Task: estimate the PET-OMat-S (machine-learned potential) result for Eu4CdSTe4 (R3m, #160).
Answer: elastic constant C44 21.56 GPa, Poisson's ratio from the Hill-averaged bulk and shear moduli 0.288, longitudinal sound speed in the polycrystalline material 3.117 km s⁻¹, S-wave velocity of the polycrystalline material 1.700 km s⁻¹ and Debye temperature (elastic) 177.8 K

Q: What does MACE-MPA-0 (machine-learned potential) give for Y2Ag2Te (P-6m2, #187)?
A: The elastic constant C44 is 22.10 GPa, the Poisson's ratio from the Hill-averaged bulk and shear moduli is 0.329, the longitudinal sound speed in the polycrystalline material is 3.724 km s⁻¹, the S-wave velocity of the polycrystalline material is 1.882 km s⁻¹ and the Debye temperature (elastic) is 209.5 K.

Q: What does SevenNet-0+D3(BJ) (machine-learned potential) give for CaAgSb (P63mc)?
A: The elastic constant C44 is 25.99 GPa, the Poisson's ratio from the Hill-averaged bulk and shear moduli is 0.340, the longitudinal sound speed in the polycrystalline material is 3.587 km s⁻¹, the S-wave velocity of the polycrystalline material is 1.767 km s⁻¹ and the Debye temperature (elastic) is 204.8 K.

Q: What does SevenNet-0 (machine-learned potential) give for AgGa2SbTe2 (I-4m2, #119)?
A: The elastic constant C44 is 15.69 GPa, the Poisson's ratio from the Hill-averaged bulk and shear moduli is 0.347, the longitudinal sound speed in the polycrystalline material is 3.158 km s⁻¹, the S-wave velocity of the polycrystalline material is 1.528 km s⁻¹ and the Debye temperature (elastic) is 162.3 K.

Q: What does SevenNet-0 (machine-learned potential) give for NaLaBi2O6 (R3, #146)?
A: The elastic constant C44 is 37.26 GPa, the Poisson's ratio from the Hill-averaged bulk and shear moduli is 0.306, the longitudinal sound speed in the polycrystalline material is 4.103 km s⁻¹, the S-wave velocity of the polycrystalline material is 2.169 km s⁻¹ and the Debye temperature (elastic) is 286.6 K.

Task: estimate the HSE12s result for BaSrF2 (R-3m).
Answer: elastic constant C44 18.35 GPa, Poisson's ratio from the Hill-averaged bulk and shear moduli 0.297, longitudinal sound speed in the polycrystalline material 3.894 km s⁻¹, S-wave velocity of the polycrystalline material 2.092 km s⁻¹ and Debye temperature (elastic) 228.0 K

Task: estimate the PBEsol result for HfOsCoGa (F-43m, #216).
Answer: elastic constant C44 105.0 GPa, Poisson's ratio from the Hill-averaged bulk and shear moduli 0.311, longitudinal sound speed in the polycrystalline material 4.912 km s⁻¹, S-wave velocity of the polycrystalline material 2.571 km s⁻¹ and Debye temperature (elastic) 352.7 K

Task: estimate the PET-MAD-S 1.6 (machine-learned potential) result for MgHgSi2Sb4 (I-4, #82).
Answer: elastic constant C44 28.96 GPa, Poisson's ratio from the Hill-averaged bulk and shear moduli 0.301, longitudinal sound speed in the polycrystalline material 3.804 km s⁻¹, S-wave velocity of the polycrystalline material 2.028 km s⁻¹ and Debye temperature (elastic) 216.6 K

Task: estimate the PET-MAD-S 1.6+D3(BJ) (machine-learned potential) result for In3GaTe2Se2 (R3m, #160).
Answer: elastic constant C44 10.45 GPa and Poisson's ratio from the Hill-averaged bulk and shear moduli 0.265

Q: What does HSE06 give for MgHfIrGa (F-43m)?
A: The elastic constant C44 is 83.05 GPa and the Poisson's ratio from the Hill-averaged bulk and shear moduli is 0.355.

Q: What does PET-OMAD-S+D3(BJ) (machine-learned potential) give for Al7As6Sb (R3m, #160)?
A: The elastic constant C44 is 30.48 GPa, the Poisson's ratio from the Hill-averaged bulk and shear moduli is 0.289, the empirically estimated Vickers hardness is 5.112 GPa, the longitudinal sound speed in the polycrystalline material is 5.396 km s⁻¹, the S-wave velocity of the polycrystalline material is 2.939 km s⁻¹ and the Debye temperature (elastic) is 343.2 K.

Q: What does PET-MAD-S 1.6+D3(BJ) (machine-learned potential) give for HfSnS4 (I-4, #82)?
A: The elastic constant C44 is 15.68 GPa, the Poisson's ratio from the Hill-averaged bulk and shear moduli is 0.271, the longitudinal sound speed in the polycrystalline material is 2.527 km s⁻¹, the S-wave velocity of the polycrystalline material is 1.417 km s⁻¹ and the Debye temperature (elastic) is 155.5 K.

Q: What does PET-MAD-S 1.6 (machine-learned potential) give for CsRb2Br3 (P-3m1, #164)?
A: The elastic constant C44 is 10.68 GPa, the Poisson's ratio from the Hill-averaged bulk and shear moduli is 0.261, the longitudinal sound speed in the polycrystalline material is 2.463 km s⁻¹, the S-wave velocity of the polycrystalline material is 1.401 km s⁻¹ and the Debye temperature (elastic) is 131.3 K.

Task: estimate the PET-OMat-S (machine-learned potential) result for Zr2AgAl2 (P4/mbm, #127).
Answer: elastic constant C44 100.4 GPa, Poisson's ratio from the Hill-averaged bulk and shear moduli 0.220, longitudinal sound speed in the polycrystalline material 5.698 km s⁻¹, S-wave velocity of the polycrystalline material 3.416 km s⁻¹ and Debye temperature (elastic) 419.5 K

Q: What does MACE-MPA-0 (machine-learned potential) give for Ta2Zr2Ru (I4/mmm, #139)?
A: The elastic constant C44 is 57.99 GPa, the Poisson's ratio from the Hill-averaged bulk and shear moduli is 0.339, the longitudinal sound speed in the polycrystalline material is 4.019 km s⁻¹, the S-wave velocity of the polycrystalline material is 1.985 km s⁻¹ and the Debye temperature (elastic) is 248.0 K.

Task: estimate the PET-OMat-S (machine-learned potential) result for VPd2Zn (P4/mmm).
Answer: elastic constant C44 88.75 GPa, Poisson's ratio from the Hill-averaged bulk and shear moduli 0.317, longitudinal sound speed in the polycrystalline material 5.179 km s⁻¹, S-wave velocity of the polycrystalline material 2.681 km s⁻¹ and Debye temperature (elastic) 367.9 K

Task: estimate the Stillinger-Weber (force field) result for Hg2Zn3S3Se2 (R3m, #160).
Answer: elastic constant C44 25.46 GPa, Poisson's ratio from the Hill-averaged bulk and shear moduli 0.343, longitudinal sound speed in the polycrystalline material 4.177 km s⁻¹, S-wave velocity of the polycrystalline material 2.042 km s⁻¹ and Debye temperature (elastic) 240.5 K

Task: estimate the SevenNet-0 (machine-learned potential) result for Mg3GaN3 (P4/mmm, #123).
Answer: elastic constant C44 21.92 GPa, Poisson's ratio from the Hill-averaged bulk and shear moduli 0.320, longitudinal sound speed in the polycrystalline material 6.997 km s⁻¹, S-wave velocity of the polycrystalline material 3.601 km s⁻¹ and Debye temperature (elastic) 525.4 K

Q: What does MACE-MPA-0 (machine-learned potential) give for SrErAu2Ga2 (P-3m1, #164)?
A: The elastic constant C44 is 24.69 GPa, the Poisson's ratio from the Hill-averaged bulk and shear moduli is 0.274, the longitudinal sound speed in the polycrystalline material is 3.190 km s⁻¹, the S-wave velocity of the polycrystalline material is 1.780 km s⁻¹ and the Debye temperature (elastic) is 206.8 K.

Q: What does PET-MAD-S 1.6+D3(BJ) (machine-learned potential) give for Ga6N5P (P31m, #157)?
A: The elastic constant C44 is 77.86 GPa, the Poisson's ratio from the Hill-averaged bulk and shear moduli is 0.266, the empirically estimated Vickers hardness is 13.97 GPa, the longitudinal sound speed in the polycrystalline material is 7.103 km s⁻¹, the S-wave velocity of the polycrystalline material is 4.008 km s⁻¹ and the Debye temperature (elastic) is 572.2 K.

Task: estimate the PET-OMAD-S (machine-learned potential) result for YZnGa (P6_3mc, #186).
Answer: elastic constant C44 64.65 GPa, Poisson's ratio from the Hill-averaged bulk and shear moduli 0.208, longitudinal sound speed in the polycrystalline material 4.829 km s⁻¹, S-wave velocity of the polycrystalline material 2.933 km s⁻¹ and Debye temperature (elastic) 359.5 K

Q: What does MACE-MPA-0 (machine-learned potential) give for AgCu2Ga (P4/mmm, #123)?
A: The elastic constant C44 is 62.21 GPa, the Poisson's ratio from the Hill-averaged bulk and shear moduli is 0.398, the longitudinal sound speed in the polycrystalline material is 4.023 km s⁻¹, the S-wave velocity of the polycrystalline material is 1.656 km s⁻¹ and the Debye temperature (elastic) is 230.0 K.

Task: estimate the PET-OMAD-S (machine-learned potential) result for ZnScS2 (R-3m, #166).
Answer: elastic constant C44 39.14 GPa, Poisson's ratio from the Hill-averaged bulk and shear moduli 0.265, longitudinal sound speed in the polycrystalline material 5.567 km s⁻¹, S-wave velocity of the polycrystalline material 3.150 km s⁻¹ and Debye temperature (elastic) 405.5 K

Q: What does N12 give for AuInSn2 (P4/mmm)?
A: The elastic constant C44 is 20.51 GPa, the Poisson's ratio from the Hill-averaged bulk and shear moduli is 0.394, the longitudinal sound speed in the polycrystalline material is 2.812 km s⁻¹, the S-wave velocity of the polycrystalline material is 1.178 km s⁻¹ and the Debye temperature (elastic) is 138.2 K.

Q: What does MACE-MPA-0 (machine-learned potential) give for RbSnAs (R3m, #160)?
A: The elastic constant C44 is 12.25 GPa, the Poisson's ratio from the Hill-averaged bulk and shear moduli is 0.240, the longitudinal sound speed in the polycrystalline material is 3.124 km s⁻¹, the S-wave velocity of the polycrystalline material is 1.828 km s⁻¹ and the Debye temperature (elastic) is 186.8 K.

Task: estimate the PET-OMat-S (machine-learned potential) result for HfCo2Ag (P4/mmm, #123).
Answer: elastic constant C44 104.4 GPa, Poisson's ratio from the Hill-averaged bulk and shear moduli 0.291, longitudinal sound speed in the polycrystalline material 4.726 km s⁻¹, S-wave velocity of the polycrystalline material 2.564 km s⁻¹ and Debye temperature (elastic) 350.5 K

Task: estimate the PET-MAD-S 1.6 (machine-learned potential) result for InGaBi2 (I-42d, #122).
Answer: elastic constant C44 26.65 GPa, Poisson's ratio from the Hill-averaged bulk and shear moduli 0.266, longitudinal sound speed in the polycrystalline material 2.983 km s⁻¹, S-wave velocity of the polycrystalline material 1.684 km s⁻¹ and Debye temperature (elastic) 170.3 K

Task: estimate the PET-OMat-S (machine-learned potential) result for Ta2NbRh9 (P-3m1).
Answer: elastic constant C44 129.2 GPa, Poisson's ratio from the Hill-averaged bulk and shear moduli 0.257, longitudinal sound speed in the polycrystalline material 5.848 km s⁻¹, S-wave velocity of the polycrystalline material 3.346 km s⁻¹ and Debye temperature (elastic) 451.1 K

Q: What does PET-OMAD-S (machine-learned potential) give for WPd3Cu2 (P4/mmm, #123)?
A: The elastic constant C44 is 118.1 GPa, the Poisson's ratio from the Hill-averaged bulk and shear moduli is 0.323, the longitudinal sound speed in the polycrystalline material is 4.831 km s⁻¹, the S-wave velocity of the polycrystalline material is 2.471 km s⁻¹ and the Debye temperature (elastic) is 345.0 K.

Q: What does PET-OMat-S (machine-learned potential) give for BeHgZn2S4 (I-42m, #121)?
A: The elastic constant C44 is 45.12 GPa, the Poisson's ratio from the Hill-averaged bulk and shear moduli is 0.289, the longitudinal sound speed in the polycrystalline material is 4.830 km s⁻¹, the S-wave velocity of the polycrystalline material is 2.631 km s⁻¹ and the Debye temperature (elastic) is 322.4 K.

Task: estimate the MACE-MPA-0 (machine-learned potential) result for AgMn2GaTe4 (I-42m) (remark: not the ground state).
Answer: elastic constant C44 18.43 GPa, Poisson's ratio from the Hill-averaged bulk and shear moduli 0.348, longitudinal sound speed in the polycrystalline material 3.289 km s⁻¹, S-wave velocity of the polycrystalline material 1.586 km s⁻¹ and Debye temperature (elastic) 166.9 K

Q: What does PBEsol give for CsZnSbBr6 (P312, #149)?
A: The elastic constant C44 is 5.07 GPa, the highest phonon frequency at q = 0 for the cell used in the calculation is 190.3 1/cm, the Poisson's ratio from the Hill-averaged bulk and shear moduli is 0.344, the longitudinal sound speed in the polycrystalline material is 2.279 km s⁻¹, the S-wave velocity of the polycrystalline material is 1.110 km s⁻¹ and the Debye temperature (elastic) is 110.5 K.